First-principles data

Q: What does r²SCAN give for Mo2O3 (R-3c)?
A: The mass density is 7.62 g/cm^3, the decomposition energy (negative if stable) is 27 meV/atom, the cohesive energy E_c is 5.83 eV/atom and the N(E_F) is 0.12 per eV per atom.

Task: estimate the HSE06 result for GaMnCuSe3 (I-42d).
Answer: theoretical smallest direct gap 1.92 eV